DFT results

## VNa8O6 (space group P1)
PBE+U results
formation energy from the elements: -1.8 eV/atom

## TaAg2SbO6 (space group R-3)
SevenNet-0 (machine-learned potential) results
formation energy from the elements: -1.5 eV/atom

## BaPbTi2O6 (space group I4mm)
MS2 results
remark: doubtful: it includes the strain energy of another functional's geometry
formation energy from the elements: -2.9 eV/atom

## YSc2In2N5 (space group Imm2)
PET-MAD-S 1.6+D3(BJ) (machine-learned potential) results
formation energy from the elements: -1.3 eV/atom

## SnCs2F6 (space group Fm-3m)
PET-MAD-S 1.6 (machine-learned potential) results
formation energy from the elements: -3.0 eV/atom

## InSc6N7 (space group R-3m)
MACE-MPA-0 (machine-learned potential) results
formation energy from the elements: -1.6 eV/atom

## YLu (space group R-3m)
SCAN results
remark: doubtful: it includes the strain energy of another functional's geometry
formation energy from the elements: 0.1 eV/atom

## AlCuRuCo (space group I-4m2)
SevenNet-l3i5 (machine-learned potential) results
remark: doubtful: it relaxed to a cell whose proportions differ from the given one's by over 8%
formation energy from the elements: -0.2 eV/atom